{"compound": "Zn4Au2Cu", "space_group": "R-3m, #166", "method": "DFT-r2SCAN", "permittivity at 633 nm (ε1)": -22, "permittivity at 633 nm (ε2)": 7.7}
{"compound": "Rh3VMg2", "space_group": "Cmmm, #65", "method": "DFT-r2SCAN", "permittivity at 633 nm (ε1)": 7.3, "permittivity at 633 nm (ε2)": 30}
{"compound": "Sn3AgCa", "space_group": "Cmmm, #65", "method": "DFT-r2SCAN", "permittivity at 633 nm (ε1)": -6.1, "permittivity at 633 nm (ε2)": 20}
{"compound": "Pt5Ge2", "space_group": "P4/mmm, #123", "method": "DFT-r2SCAN", "permittivity at 633 nm (ε1)": 1.7, "permittivity at 633 nm (ε2)": 49}
{"compound": "Mn2CuO6", "space_group": "P-31m, #162", "method": "r2SCAN+U+rVV10", "permittivity at 633 nm (ε1)": 6.9, "permittivity at 633 nm (ε2)": 4.8}
{"compound": "CuIrMg", "space_group": "Imma, #74", "method": "DFT-r2SCAN", "permittivity at 633 nm (ε1)": -3.9, "permittivity at 633 nm (ε2)": 17}
{"compound": "SnMg5Y6", "space_group": "Cmmm, #65", "method": "DFT-r2SCAN", "permittivity at 633 nm (ε1)": -2.2, "permittivity at 633 nm (ε2)": 19}
{"compound": "Pt2SrP2", "space_group": "P4/nmm, #129", "method": "DFT-r2SCAN", "permittivity at 633 nm (ε1)": -4.9, "permittivity at 633 nm (ε2)": 12}
{"compound": "Ir3YP", "space_group": "I4mm, #107", "method": "DFT-r2SCAN", "permittivity at 633 nm (ε1)": -2.6, "permittivity at 633 nm (ε2)": 21}
{"compound": "In2CuSbO6", "space_group": "R3, #146", "method": "DFT-r2SCAN", "permittivity at 633 nm (ε1)": 3.7, "permittivity at 633 nm (ε2)": 0.80}
{"compound": "LaIrZn2", "space_group": "Cmcm", "method": "DFT-r2SCAN", "permittivity at 633 nm (ε1)": -2.0, "permittivity at 633 nm (ε2)": 19}
{"compound": "Sc2Au3In", "space_group": "P-3m1", "method": "DFT-r2SCAN", "permittivity at 633 nm (ε1)": -4.9, "permittivity at 633 nm (ε2)": 12}
{"compound": "La5Ge3P", "space_group": "P63/mcm", "method": "DFT-r2SCAN", "permittivity at 633 nm (ε1)": 11, "permittivity at 633 nm (ε2)": 15}
{"compound": "ScIrH3", "space_group": "Cmcm", "method": "DFT-r2SCAN", "permittivity at 633 nm (ε1)": 10, "permittivity at 633 nm (ε2)": 3.4}
{"compound": "GaZn3Th", "space_group": "I4mm, #107", "method": "DFT-r2SCAN", "permittivity at 633 nm (ε1)": -0.80, "permittivity at 633 nm (ε2)": 27}
{"compound": "ScNb4C4", "space_group": "I4/m", "method": "DFT-r2SCAN", "permittivity at 633 nm (ε1)": 3.7, "permittivity at 633 nm (ε2)": 21}
{"compound": "Nb4InO5F", "space_group": "P4/mmm, #123", "method": "DFT-r2SCAN", "permittivity at 633 nm (ε1)": 10, "permittivity at 633 nm (ε2)": 14}
{"compound": "ScNiRhGa", "space_group": "F-43m", "method": "DFT-r2SCAN", "permittivity at 633 nm (ε1)": -0.05, "permittivity at 633 nm (ε2)": 13}
{"compound": "Mo2TaSi6", "space_group": "C222, #21", "method": "DFT-r2SCAN", "permittivity at 633 nm (ε1)": 22, "permittivity at 633 nm (ε2)": 22}
{"compound": "Cu2Pd7Ba3", "space_group": "R-3m, #166", "method": "DFT-r2SCAN", "permittivity at 633 nm (ε1)": 3.0, "permittivity at 633 nm (ε2)": 22}
{"compound": "AlCuZr6", "space_group": "I4/mmm, #139", "method": "DFT-r2SCAN", "permittivity at 633 nm (ε1)": -6.3, "permittivity at 633 nm (ε2)": 20}
{"compound": "AgCuPt2", "space_group": "R3m, #160", "method": "DFT-r2SCAN", "permittivity at 633 nm (ε1)": -9.7, "permittivity at 633 nm (ε2)": 17}
{"compound": "ScCu2Zn2", "space_group": "I4/mmm", "method": "DFT-r2SCAN", "permittivity at 633 nm (ε1)": -11, "permittivity at 633 nm (ε2)": 8.3}
{"compound": "Ga6CuIr5", "space_group": "P2/m, #10", "method": "DFT-r2SCAN", "permittivity at 633 nm (ε1)": -1.7, "permittivity at 633 nm (ε2)": 18}